{"compound": "Lu3Ni2Au", "space_group": "P4/mmm", "method": "HISS", "lowest optical phonon at the zone centre (negative if imaginary) [cm⁻¹]": 44.63}
{"compound": "hexagonal Fe3GaSn2", "space_group": "P6/mmm, hexagonal", "method": "r²SCAN", "formation energy [eV/atom]": 0.0}
{"compound": "monoclinic Cd2HgSeTe2", "space_group": "Cm, monoclinic", "system": "+3.38% shear, axes [001] and [010]", "method": "HSE06", "theoretical band gap [eV]": 0.8}
{"compound": "hexagonal AgNi2In", "space_group": "P63/mmc, hexagonal", "method": "PBEsol", "remark": "without LO-TO splitting", "highest zone-center phonon [cm-1]": 229}
{"compound": "tetragonal LiCuInAlTe4", "space_group": "I-4, tetragonal", "system": "uniaxial strain ε = +2% along [110]", "method": "r²SCAN", "remark": "without LO-TO splitting", "highest zone-center phonon [cm-1]": 347}
{"compound": "rhombohedral BaSiF", "space_group": "R-3m, rhombohedral", "method": "vdW-DF3-opt2", "volume [Å³/atom]": 23}
{"compound": "monoclinic SrPbLaTaO6", "space_group": "Cm, monoclinic", "system": "in the BaSrLaTaO6 lattice", "method": "HSE06", "theoretical smallest direct gap [eV]": 4.671}
{"compound": "ScPd2Ag", "space_group": "P4/mmm", "method": "PBEsol", "lowest optical phonon at the zone centre (negative if imaginary) [cm⁻¹]": 132.7}
{"compound": "orthorhombic NiCu3", "space_group": "Cmmm, orthorhombic", "method": "AM05", "density of states within about 0.2 eV of the Fermi level [states/eV per atom]": 0.537, "mean Fermi velocity [10⁵ m/s]": 4.702, "energy relative to the I4/mmm structure [meV/atom]": -3.85}
{"compound": "orthorhombic Mg2RuCd", "space_group": "Imm2, orthorhombic", "method": "PBEsol", "bulk modulus [GPa]": 89}
{"compound": "triclinic ordered ZrTa0.5Nb2.5Se6", "space_group": "P1, triclinic", "method": "PBEsol", "lowest optical phonon at the zone centre (negative if imaginary) [cm⁻¹]": 64.06}
{"compound": "trigonal CsPbTlCl6", "space_group": "P312, trigonal", "system": "+2% biaxial strain parallel to (11-20)", "method": "MACE-MPA-0 (machine-learned potential)", "energy relative to the unstrained cell [meV/atom]": 1.552, "mean in-plane stress, positive in tension [GPa]": 0.295}
{"compound": "InAl2N3", "space_group": "Cmc21", "method": "r²SCAN", "shear modulus (Hill average) [GPa]": 104.2, "Young's modulus (Hill average) [GPa]": 263.7, "Poisson's ratio (Hill average)": 0.265, "Vickers hardness (empirical estimate) [GPa]": 15.74, "longitudinal speed of sound in a polycrystal [km/s]": 8.140}
{"compound": "monoclinic ordered Hf0.5Ti0.5SeTe", "space_group": "Pm, monoclinic", "method": "r²SCAN+D3(BJ)", "volume [Å³/atom]": 26}
{"compound": "Mg2Pd2Al", "space_group": "C2/m", "method": "HSE06", "theoretical band gap [eV]": 0.0}
{"compound": "BaCuSn", "space_group": "Imm2", "system": "on the lattice of BaAgSn", "method": "r²SCAN", "remark": "doubtful", "electron-phonon coupling constant λ": 0.274, "electrons' mean free path at 300 K [nm]": 12.08}
{"compound": "zinc-blende CdTe", "space_group": "F-43m", "system": "-1.6% uniaxial strain along [110]", "method": "HSE06", "theoretical band gap [eV]": 1.5, "experiment": "unstrained CdTe (sphalerite, F-43m): band gap 1.5 eV (at Γ)"}
{"compound": "tetragonal Yb2AgPtSb2", "space_group": "P-4m2, tetragonal", "method": "optB86b-vdW", "remark": "doubtful", "density of states within about 0.4 eV of the Fermi level [states/eV per atom]": 0.432}
{"compound": "TaGe2", "space_group": "I4/mmm", "method": "optB88-vdW", "density of states within about 0.2 eV of the Fermi level [states/eV per atom]": 0.302, "mean Fermi velocity [10⁵ m/s]": 7.534}
{"compound": "WIr3", "space_group": "Pm-3m", "method": "TPSS", "density of states within about 0.2 eV of the Fermi level [states/eV per atom]": 0.706, "mean Fermi velocity [10⁵ m/s]": 4.605}
{"compound": "tetragonal ZnRh2Pt", "space_group": "I4/mmm, tetragonal", "method": "r²SCAN", "density [g/cm³]": 13.83, "mean distance to the nearest neighbour [Å]": 2.693, "lattice constant a [Å]": 3.861, "lattice constant c [Å]": 7.513, "mean distance from the Zn site to its 12 nearest neighbours [Å]": 2.706}
{"compound": "tetragonal platinous sulfide", "space_group": "P42/mmc, tetragonal", "system": "biaxially strained by -2.4% in the (110) plane, cell otherwise fixed", "method": "PET-OMat-S (machine-learned potential)", "energy relative to the unstrained cell [meV/atom]": 22.29, "mean in-plane stress, positive in tension [GPa]": -8.686}
{"compound": "orthorhombic C4N6", "space_group": "Cmce, orthorhombic", "method": "LDA", "theoretical smallest direct gap [eV]": 1.026}
{"compound": "BaAl2Ge2O8", "space_group": "P-3", "method": "r²SCAN", "density [g/cm³]": 3.794, "mean distance to the nearest neighbour [Å]": 1.810, "lattice constant a [Å]": 5.407, "lattice constant c [Å]": 8.030, "mean distance from the Ba site to its 6 nearest neighbours [Å]": 2.781}
{"compound": "cubic MnWV4", "space_group": "F-43m, cubic", "method": "TPSS", "density of states within about 0.2 eV of the Fermi level [states/eV per atom]": 0.853, "spin polarisation near the Fermi level [%]": 63.96, "largest spin moment on one atom [μB]": 2.865}
{"compound": "rhombohedral lanthanum digermanide", "space_group": "R-3m, rhombohedral", "method": "r²SCAN", "volume [Å³/atom]": 25}
{"compound": "orthorhombic LaPtGa2Al", "space_group": "Imm2, orthorhombic", "method": "r²SCAN", "volume [Å³/atom]": 20}
{"compound": "wurtzite MgO", "space_group": "P63mc", "method": "HSE06", "theoretical band gap [eV]": 5.2, "experiment": "MgO (rock-salt, Fm-3m): band gap 7.8 eV (approximate)"}
{"compound": "BaIrGe2", "space_group": "R-3m", "method": "HSE12s", "remark": "without LO-TO splitting", "highest zone-center phonon [cm-1]": 196}
{"compound": "hexagonal LaPt2Al3", "space_group": "P6/mmm, hexagonal", "method": "r²SCAN+SOC", "volume [Å³/atom]": 19}
{"compound": "trigonal SnGe4C7", "space_group": "P3m1, trigonal", "method": "GFN1-xTB (tight binding)", "volume [Å³/atom]": 11}
{"compound": "tetragonal CuAgBr2", "space_group": "P-4m2, tetragonal", "method": "PBEsol", "theoretical band gap [eV]": 0.3}